Y2Be2GeO7 [P-421m], (100) surface / r2SCAN / surface formation energy 1.29 J m⁻²
LuZnFeO4 [P2/m] / HSE06 / calculated energy gap 3.66 eV
Hf2Sb3Te [Pnnm] / r2SCAN+rVV10 / volume 24.3 Å³ per atom
Ca3Au2Bi2 [Immm], (001) facet / r2SCAN / work function Φ 3.18 eV
MgZn3Se4 [I-42m] / HSE06 / calculated minimum direct band gap 2.74 eV
In4SnTe7 [Pmn21] / HSE06 / calculated minimum direct band gap 1.53 eV
Ag16Al15AsTe8Se24 [P1] / r2SCAN / volume 26.2 Å³ per atom
ordered ZnTe0.25Se0.75 [I-42m] / r2SCAN+rVV10 / calculated minimum direct band gap 1.74 eV
SrO2 [C2/c] / r2SCAN / ΔEf -2.10 eV/atom [measured: SrO2 (I4/mmm): formation enthalpy -153.6 kcal/mol (298 K)]
BeCN2 [I-4m2], interstitial Fe / r2SCAN, against HSE06's band edges / EC − ED 3.08 eV / acceptor ionization energy ΔEA from the valence band edge 3.33 eV / distance of the deepest charge transition level from the closer band edge 1.93 eV
Hf7Ge(CN2)16 [C2] / r2SCANh / ΔEf -0.52 eV/atom
KNa3Al4Se6 [C2/m] / the study of doping limits (r2SCAN+rVV10, against HSE06's band edges) / n-type doping limit below the conduction band minimum 0.81 eV / p-type doping limit above the VBM -0.23 eV
V2CrRe [Fm-3m], (211) facet / r2SCAN / work function Φ 4.06 eV
body-centered cubic Nb, (211) facet / r2SCAN+rVV10 / surface formation energy 2.82 J m⁻² [measured: Nb (Im-3m): mean surface energy 2.21 J/m² (at melting point, in vacuum, zero creep)]
BaPd2S4 [P21/m] / r2SCAN+rVV10 / ionisation energy of a hydrogen-like donor 80.1 meV / hydrogenic donor radius 6.5 Å / static relative permittivity εr screening a point charge 14.0
MgZn2Se3 [Cc], (010) surface / r2SCAN / surface formation energy 0.45 J m⁻²
ordered AgTe1.5S0.5 [P21/c] / the study of doping limits (r2SCAN, against HSE06's band edges) / p-type doping limit above the VBM -0.06 eV
PbTiTeO6 [P-31c] / r2SCAN / shear modulus 45 GPa / modulus of elasticity 119 GPa
ilmenite-type MgSnO3 [R-3] / an optimally tuned hybrid (PBE-based, with a spin-orbit correction) / calculated difference between the minimum direct gap and the fundamental gap with the optimally tuned hybrid functional 0.22 eV
Nb2AuAl3 [P63/mmc] / RPBE (remark: +1.99 eV on another face) / difference in energy of adsorption (H minus S) at the GGA-RPBE level 1.65 eV
Sn2Te5 [C2/m], (112) facet / r2SCAN / work function Φ 4.81 eV
Li8In3 [R-3m], (01-18) facet / r2SCAN / surface formation energy 0.68 J m⁻²
NaHf5Te10 [P-1] / r2SCAN+rVV10 / volume 31.5 Å³ per atom
GaMoO3 [P21/m] / r2SCAN+U+rVV10 / volume 12.5 Å³ per atom
Ca7GaTa32O88 [P1] / HSE06 / calculated energy gap 1.70 eV
K2Pd3Te4 [Fmmm] / r2SCAN+rVV10 / volume 29.1 Å³ per atom
Cu2MnTe3 [Pmmn] / r2SCAN+rVV10 / net magnetization 0.58 μB per atom
Co21Ga2B6 [Fm-3m] / r2SCAN / net magnetization 0.90 μB per atom
Fe4Ti2O9 [P1] / r2SCAN+U / shear modulus 72 GPa / modulus of elasticity 192 GPa
ordered Hf0.5Zr1.5N [P-3m1], isolated Sn solute atom / r2SCAN / solution energy of Sn relative to its pure element 1.58 eV / heat of solution of tin at its solubility limit 3.01 eV / volume change per Sn solute atom 4.6 Å³
ordered Ga0.75Al0.25P [P-43m], (110) facet / r2SCAN / surface formation energy 0.95 J m⁻²
NbMn2Ni9 [P4/mmm] / r2SCAN / crystallographic density Dx 8.79 g/cc / energy above the convex hull of competing phases 36 meV per atom / atomization energy per atom 4.76 eV/atom / electronic DOS g(EF) 0.60 per eV per atom